Calculations on the second transition state in the aqueous cleavage of the Sn-O bond of Sn(OH)3-OSn(OH)3 (a cluster model of SnO2) by HO2⁻ (keeping its O-O bond) (3 further explicit waters, etchant at 1 mol/L, a path on which the metal first binds the new group; at this point: H transfer) with ωB97M-V/SMD//B3LYP-D4 yield a Wiberg bond index of the Sn–O bond to the leaving group of 0.39, a net atomic charge of the tin centre from intrinsic atomic orbitals of 1.93 e and a q_IAO(leaving O) of -0.86 e.
With ωB97M-V/SMD//B3LYP-D4, we obtain for the third transition state in the aqueous cleavage of the Sn-O bond of Sn(OH)3-OZn(OH)(H2O)2 (a cluster model of an oxide of In, Ga, Zn or Sn, such as IGZO or ITO) by H2O2 (keeping its O-O bond) (3 further explicit waters, etchant at 1 mol/L, a path on which the metal first binds the new group; at this point: Sn-O breaks) a Wiberg bond index of the Sn–O bond to the leaving group of 0.06 and a q_IAO(leaving O) of -1.06 e.